Simulation summary

At the HSE06 level, molecular O2 at an interstitial site in a-In-Zn-O (In:Zn atomic ratio 2:1) (void-edge site that at charge 0 holds end-on triplet O2, distal O not bonded to a metal, proximal O 2.56 Å from In, EF at the conduction band bottom, measured against gas-phase O2) (remark: a learned potential made the glass; not checked against measurements, and a related check on crystals missed; without dispersion; one site in one model) shows a defect formation energy, q = 0 of 1.45 eV, a defect formation energy, q = -1 of 1.28 eV and a defect formation energy, q = -2 of 0.82 eV. According to HISS, substitutional Cl on the O site in amorphous In-Ga-O (In:Ga = 1:1) (O site, pre-defect bonds to Ga of 1.85/1.88/2.04 Å, EF = EC, vs. ½Cl2 and ½O2) (remark: a learned potential made the glass; not checked against measurements; one site in one model) has a defect formation energy, q = +1 of 2.75 eV. According to rev-vdW-DF2, TaCp2 adsorbed on Si-terminated TaSi2(10-12) (remark: this method missed its lab check) has a formation energy, ΔE_form, using solid Ta, CH4 gas and H2 gas as references of 9.91 eV. At the RPBE//rev-vdW-DF2 level, SiN(C(CH3)(NCH3))(CH3) adsorbed on Ru/Si-terminated CsCl-type RuSi(110) (remark: the same calculation in rev-vdW-DF2 missed its lab check) shows an E_f (vs. CH4(g), NH3(g), SiH4(g), H2(g)) of 5.13 eV. At the RPBE//rev-vdW-DF2 level, NH2 on O/Mo(110) at an O precoverage of 8.0 atoms/nm² (lateral cell area: 1.12 nm²) (remark: the same calculation in rev-vdW-DF2 missed its lab check on clean surfaces) shows an E_form using NH3 gas and H2 gas as references of -0.39 eV and an adsorption energy penalty vs. the clean surface (positive = weaker binding) of 0.34 eV. At the rev-vdW-DF2 level, CH3C(CH2)CHC(CH2)CH2(ads) on Ru(10-15) (remark: this method missed its lab check) shows an E_form using CH4 gas and H2 gas as references of 3.74 eV. According to rev-vdW-DF2, CH3C(O)O(ads) on Ir(111) (remark: this method missed its lab check) has a formation energy (gas-phase references: CH4, H2O, H2) of 1.37 eV. According to HISS, fluorine substituting for oxygen in amorphous InGaZnO4 with a low density of 5.24 g/cm³ (O position with first-shell Zn at 1.99, 2.00 Å and In at 2.05, 2.16 Å in the undefected host, EF at the CB minimum, (1/2)F2 and (1/2)O2 as energy references) (remark: a learned potential made the glass; not checked against measurements; one site in one model; the ion has left its site, so it's more like an interstitial near a neutral vacancy) has a defect formation energy, q = -1 of -0.38 eV. According to optB88-vdW//rev-vdW-DF2, Al(CH3)2Cp adsorbed on Al-terminated Al3Ta(110) (remark: the same calculation in rev-vdW-DF2 missed its lab check; some starts fell apart, so it may be short-lived) has a formation energy (against Al(CH3)2Cp(g)) of -1.47 eV and a formation energy, ΔE_form, using solid Al, CH4 gas and H2 gas as references of 5.37 eV. At the rev-vdW-DF2 level, Ni(CO)3 adsorbed on Ni/Si-terminated NiSi(010) (axes b < a < c) (remark: this method missed its lab check) shows a formation energy ΔEf with respect to solid nickel and gaseous CH4, H2O and H2 of 4.28 eV. According to r2SCAN+rVV10//rev-vdW-DF2, Ru(CH3NC(CH3)NCH2)(Me-amd)(CO)2 adsorbed on Al-terminated RuAl(100) (Me-amd: N,N'-dimethylacetamidinate) (remark: the same calculation in rev-vdW-DF2 missed its lab check; some starts fell apart, so it may be short-lived) has a reaction energy of formation from solid ruthenium and the gases CH4, NH3, H2O and H2 of 11.05 eV. At the r2SCAN+rVV10//rev-vdW-DF2 level, Al(CH3)2 adsorbed on Al/Co-terminated CoAl(110) (remark: the same calculation in rev-vdW-DF2 missed its lab check; some starts fell apart, so it may be short-lived; the slab's lower magnetic state isn't used) shows a formation energy, ΔE_form, using solid Al, CH4 gas and H2 gas as references of -0.03 eV. According to RPBE//rev-vdW-DF2, Co(CH3N(CH2)CH2CH2N(CH3)CH3) adsorbed on Si-terminated CoSi2(111) (remark: the same calculation in rev-vdW-DF2 missed its lab check) has a formation energy ΔEf with respect to solid cobalt and gaseous CH4, NH3 and H2 of 7.06 eV. At the HISS level, C on Si's site near the interface of SiO2 on the polar faces of 4H-SiC (5.8 Å into the 4H-SiC from interface 1, the Si face, (0001), of 4H-SiC against SiO2, at a site bonded to 4 C, Fermi level at the VBM of 4H-SiC, against graphite and Si) (remark: one site in one model; not checked against measurements) shows a formation energy (q = +1) of 3.67 eV and a formation energy (q = 0) of 3.80 eV. According to PBEsol on r2SCAN geometries, a neutral Nb vacancy in NbN (space group P-6m2) (rich limits set by the pure elements or spontaneous vacancies, ignoring other compounds) (remark: not checked against measurements) has a formation energy in the Nb-rich limit of 3.69 eV and a formation energy in the N-rich limit of 1.03 eV. At the RPBE//rev-vdW-DF2 level, Sc(MeCp)2 adsorbed on Al/Sc-terminated Al3Sc(111) (remark: the same calculation in rev-vdW-DF2 missed its lab check) shows a formation energy, ΔE_form, using solid Sc, CH4 gas and H2 gas as references of 12.30 eV. According to HSE06 (relaxed in HSE06), fluorine interstitial defect in amorphous In-Ga-Zn oxide of metal composition In:Ga:Zn = 5:1:6 (at a site where it rests at charge -1 as a fluoride ion, with F bonded to Ga at 2.02 Å, In at 2.32 Å, Zn at 2.46 Å, Fermi level at the conduction band minimum, against ½F2) (remark: a learned potential made the glass; not checked against measurements; one site in one model; includes a lasting rearrangement of the glass) has a defect formation energy, q = -1 of -3.13 eV. According to HISS, one N atom replacing one O atom in amorphous In-Ga-Zn oxide (In:Ga:Zn atomic ratio 2:1:3) (O position with first-shell Zn at 1.94, 1.97 Å and In at 2.12, 2.27 Å in the undefected host, EF at the CB minimum, (1/2)N2 and (1/2)O2 as energy references) (remark: a learned potential made the glass; not checked against measurements, and a related check on crystals missed; a single hole may be bound too weakly; one site in one model) has a defect formation energy, q = 0 of 5.00 eV. According to HISS, a near-interface Si vacancy in Si4O5N2/Si(001) (0.6 Å into the Si from interface 2, at a site bonded to 2 O + 2 Si, Fermi level at the VBM of Si, against Si) (remark: one site in one model; the defect moves or rebonds away from this site; includes a wider rearrangement of the stack; probably a metastable form; not checked against measurements) has a formation energy (q = -1) of 4.92 eV. According to HSE06, hydrogen interstitial defect in amorphous In-Ga-Zn oxide of metal composition In:Ga:Zn = 1:1:2 (mean over 7 sites with 1 Ga + 1 Zn around the site, Fermi level at the conduction band minimum, against ½H2) (remark: a learned potential made the glass; not checked against measurements) has a defect formation energy for q = -1, with only the hydride counted at q = -1 of 1.07 eV. According to rev-vdW-DF2, CCCHCHCHCHCHCO(ads) on Cu(111) (remark: this method missed its lab check) has a formation energy (gas-phase references: CH4, H2O, H2) of 11.89 eV. According to DD-PBE0, O vacancy in amorphous In–Ga–Zn–O with a cation ratio In:Ga:Zn of 2:3:1 (mean over sites, EF = Ec, versus ½O2) (remark: a learned potential made the glass; not checked against measurements) has a defect formation energy, q = +2 of 4.30 eV. At the r2SCAN level, substitutional F on the O site in amorphous In-Zn-O (In:Zn = 1:2) (n-type limit (EF at the CBM), ½F2 and ½O2 reservoirs, O site with pre-defect bonds to Zn of 1.88, 1.92, 1.94 and 2.12 Å) (remark: a learned potential made the glass; not checked against measurements; one site in one model; in a larger cell the conduction band may take its electrons) shows a defect formation energy, q = -1 of 1.24 eV. At the HSE06 level, interstitial F in amorphous In-Ga-Zn oxide (In:Ga:Zn = 3:1:2) (at a site where it rests at charge -1 as a fluoride ion, with F bonded to In at 2.07 Å, In at 2.11 Å, Fermi level at the conduction band minimum, against ½F2) (remark: a learned potential made the glass; not checked against measurements; one site in one model) shows a defect formation energy, q = -1 of -3.18 eV. According to r2SCAN, interstitial molecular O2 in amorphous In2O3 (void-edge site that at charge 0 holds end-on triplet O2, distal O not bonded to a metal, proximal O 2.62 Å from In, EF at the conduction band bottom, measured against gas-phase O2) (remark: a learned potential made the glass; not checked against measurements, and a related check on crystals missed; without dispersion; one site in one model; in a larger cell the conduction band may take its electrons) has a defect formation energy, q = -1 of 0.99 eV. According to HSE06, O interstitial near the amorphous HfO2/amorphous SiO2 interface (0.7 Å into the amorphous SiO2 from interface 2, bonded to 1 Hf + 1 Si at charge 0, bonded to 2 Hf + 1 Si at charge -2, Fermi level at the VBM of amorphous HfO2, against O2 molecules) (remark: one site in one model; its depth differs with its charge; not checked against measurements) has a formation energy (q = -1) of 2.68 eV and a formation energy (q = -2) of 4.32 eV. According to HISS, vacant O site near the boundary between SiO2 and GaN(1-100) (0.7 Å into the amorphous SiO2 from interface 2, at a site bonded to 1 Ga + 1 Si, Fermi level at the VBM of GaN, against O2 molecules) (remark: one site in one model; not checked against measurements) has a formation energy (q = 0) of 4.56 eV. At the RPBE//rev-vdW-DF2 level, CH3NC(CH2)N adspecies on the Si termination of NiSi2(111) (remark: the same calculation in rev-vdW-DF2 missed its lab check) shows a formation energy (gas-phase references: CH4, NH3, H2) of 4.89 eV. At the HSE06 (relaxed in HSE06) level, one added water molecule (whole or as two hydroxyls) in amorphous In-Ga-Zn oxide (In:Ga:Zn = 1:4:1) (at a site beside a void where it rests at charge 0 as a whole molecule, with O bonded to In at 2.31 Å, Fermi level at the conduction band minimum, against water vapour) (remark: a learned potential made the glass; not checked against measurements, and a related check on crystals missed; without dispersion; one site in one model) shows a defect formation energy, q = 0 of -0.02 eV. At the r2SCAN+rVV10//rev-vdW-DF2 level, Co(CH2CHCH2)(CO)2 adsorbed on Co/Si-terminated CoSi(100) (remark: the same calculation in rev-vdW-DF2 missed its lab check; the slab's lower magnetic state isn't used) shows a formation energy ΔEf with respect to solid cobalt and gaseous CH4, H2O and H2 of 5.31 eV. At the HSE06 level, O vacancy close to the Si(001)/HfSiO4 interface (0.4 Å into the amorphous HfSiO4 from interface 1, the upper (001) face of Si against HfSiO4, at a site bonded to 1 Hf + 1 Si, Fermi level at the VBM of Si, against O2 molecules) (remark: one site in one model; not checked against measurements) shows a formation energy (q = +1) of 4.84 eV and a formation energy (q = 0) of 4.80 eV. At the HSE06 (relaxed in HSE06) level, interstitial O in amorphous In-Ga-Zn oxide (In:Ga:Zn = 3:1:1) (mean over sites, Fermi level at the conduction band minimum, against ½O2) (remark: a learned potential made the glass; not checked against measurements, and a related check on crystals missed) shows a defect formation energy, q = 0 of 0.82 eV, a defect formation energy, q = -1 of 0.58 eV and a defect formation energy, q = -2 of -0.47 eV.